{"compound": "orthorhombic Er₃Cu₄Ge₄", "space_group": "No. 71", "system": "(011) surface", "method": "r2SCAN", "workfunction [eV]": 3.87}
{"compound": "trigonal Mg₄CdSe₅", "space_group": "No. 156", "method": "r2SCAN", "ρ [g/cm^3]": 3.74, "E_hull (compound itself excluded from the hull) [meV/atom]": 2, "cohesion energy [eV/atom]": 3.38}
{"compound": "orthorhombic Ca₂MnFeO₅", "space_group": "No. 62", "method": "r²SCAN+U", "magnetic moment [μB/atom]": 0.00}
{"compound": "monoclinic LiGd₂RuO₆", "space_group": "No. 14", "method": "r2SCAN", "ΔHf [eV/atom]": -2.68}
{"compound": "orthorhombic LaP₃O₉", "space_group": "No. 20", "method": "r2SCAN", "shear modulus G [GPa]": 26, "E [GPa]": 70}
{"compound": "trigonal Bi₂Al₂Te₅", "space_group": "No. 164", "method": "rev-vdW-DF2", "mean atomic volume [A^3/atom]": 29.8}
{"compound": "NaCl-type InP", "system": "O interstitial", "method": "r2SCAN", "partial atomic volume of a single added O atom [Å3]": 13.6, "total magnetic moment of the cell with one extra O atom relative to the pristine cell [μ_B]": 0.00}
{"compound": "orthorhombic Cu₇Ge", "space_group": "No. 59", "method": "r2SCAN", "magnetic moment [μB/atom]": 0.00}